Simulation summary

Formula & Symmetry & Case & measured & Theory & Result \\
\hline
B20 PdAl & - & Cr incorporated on the Al sublattice (Cr(Al)), 1 in 16 & - & r2SCAN meta-GGA & electronic DOS in a window of about ±0.4 eV centered on the Fermi energy 0.317 states/eV per atom; spin polarization near the Fermi level 18.36 %; cell spin magnetic moment 2.907 Bohr magnetons; max. atomic spin moment ms 3.524 Bohr magnetons \\
Ti2Si & P-62m & - & - & DFT (PBEsol) & E_f -0.74 eV atom⁻¹ \\
Pd5Ag2Te & I4mm & - & - & r2SCAN meta-GGA & unit-cell parameter a 6.741 Å; lattice parameter c 5.833 Å \\
RbKMgH4 & I4mm & neutral K self-interstitial (K(i)), 63-atom cell & - & HSE06 hybrid DFT & computed E_gap (HOMO-LUMO) 0.000 eV \\
MnAuAg & I4mm & (100) facet, 8.3 Å film & - & HSE06 hybrid DFT & WF 4.03 eV \\
Sr3Ag8Sn & Cm & neutral Ar interstitial, 36-atom cell, from the pure elements & - & r2SCAN meta-GGA & formation energy 3.16 eV \\
Ti2CoIr3 & Pmn21 & - & - & DFT (PBEsol) & average nearest-neighbor distance around Co (CN = 12) 2.669 Å \\
B2 CoFe & Pm-3m & - & ordered moment = 2.9 μB (for Fe, ordered alloy, neutron diffraction and magnetometer) & DFT (PBEsol) & electronic DOS in a window of about ±0.4 eV centered on the Fermi energy 0.869 states/eV per atom; spin polarization near the Fermi level -64.80 %; max. atomic spin moment ms 2.736 Bohr magnetons \\